defect complex of an oxygen vacancy and an added nitrogen atom near the a-HfO₂/a-InGa₃Zn₂O₈ heterointerface, 0.2 Å into the amorphous HfO2 from interface 1 by HSE06 hybrid DFT (remark: one site in one model) => total spin magnetic moment (q = +2) 1 Bohr magnetons, minimum bond length at the N atom (N–O bond), charge state +2 1.319 angstrom, q_IAO(N), charge state +2 -0.32 e, largest Hirshfeld atomic magnetic moment, on N, in charge state +2 0.62 Bohr magnetons
substrate-free 1L 2H-WS₂ with one P adatom by HSE06 hybrid DFT (remark: the same atoms are lower as another defect; such sites, shapes and spins missed their lab check) => spin magnetic moment per supercell, charge state +1 2 Bohr magnetons, shortest P–S interatomic distance at charge +1 2.09 angstrom, P atom height h relative to the outer atomic plane of the sheet at charge +1 2.04 angstrom, QB(P) at q = +1 0.60 e, spin magnetic moment per supercell, charge state 0 1 Bohr magnetons, shortest P–S interatomic distance at charge 0 2.03 angstrom
H interstitial near the amorphous HfO₂/amorphous SiO₂ interface, 2.5 Å into the amorphous SiO2 from interface 2, bonded to 1 O at charge +1, bonded to 1 Si at charge -1 by HSE06 hybrid DFT (remark: one site in one model) => total spin magnetic moment (q = -1) 0.00 Bohr magnetons, minimum bond length at the H atom (H–Si bond), charge state -1 1.455 angstrom, q_IAO(H), charge state -1 -0.18 e
unsaturated Si bond on an Si atom bonded to one Ge, one O and one Si near the interface of HfO₂/SiO₂ on Si₀.₇₅Ge₀.₂₅(001) with the in-plane lattice constant of Si, 0.6 Å into the Si0.75Ge0.25 from interface 1, the upper (001) face of Si0.75Ge0.25 against SiO2 by HSE06 hybrid DFT (remark: one site in one model) => total spin magnetic moment (q = 0) 1 Bohr magnetons, minimum bond length at the Si atom (Si–O bond), charge state 0 1.659 angstrom, q_IAO(Si), charge state 0 0.54 e, largest Hirshfeld atomic magnetic moment, on Si, in charge state 0 0.55 Bohr magnetons
an O vacancy near the interface of orthorhombic Hf0.5Zr0.5O2(100) on amorphous SiO2, 0.3 Å into the orthorhombic Hf0.5Zr0.5O2 from interface 1, at a site bonded to 1 Hf + 1 Si + 1 Zr by HSE06 hybrid DFT (remark: one site in one model) => total spin magnetic moment (q = 0) 0.00 Bohr magnetons, minimum Si-Zr distance across the vacancy (q = 0) 2.86 angstrom
O on B's site beside a vacancy of N in free-standing monolayer h-BN by HSE06 hybrid DFT (remark: the same atoms are lower as another defect; such sites, shapes and spins missed their lab check) => spin magnetic moment per supercell, charge state +1 1 Bohr magnetons, shortest O–N interatomic distance at charge +1 1.35 angstrom, QB(O) at q = +1 -0.32 e, spin magnetic moment per supercell, charge state 0 0.0 Bohr magnetons, shortest O–N interatomic distance at charge 0 1.41 angstrom, QB(O) at q = 0 -0.40 e
O3≡Ge• dangling bond near the GeO₂/Ge(001) interface, 3.6 Å into the amorphous GeO2 from interface 2 by HSE06 hybrid DFT (remark: one site in one model) => total spin magnetic moment (q = 0) 1 Bohr magnetons, minimum bond length at the Ge atom (Ge–O bond), charge state 0 1.748 angstrom, q_IAO(Ge), charge state 0 1.24 e, largest Hirshfeld atomic magnetic moment, on Ge, in charge state 0 0.56 Bohr magnetons
near-interface oxygen vacancy in a-Al₂O₃/a-InGaZnO₄, 5.1 Å into the amorphous Al2O3 from interface 1, at a site bonded to 4 Al by HSE06 hybrid DFT (remark: one site in one model) => total spin magnetic moment (q = +2) 0.00 Bohr magnetons, shortest distance between Al atoms on opposite sides of the vacancy, charge state +2 3.10 angstrom